O3/fluorinated m-HfO2(-111) (18.3 F nm⁻²), molecularly adsorbed at 0.76 per nm² / r²SCAN+rVV10 (remark: the surface is metastable, as it has a lower form) / shortest O-Hf bond length between adsorbate and surface: 2.60 Å / largest O-O bond length change, adsorbed minus free molecule: 0.018 Å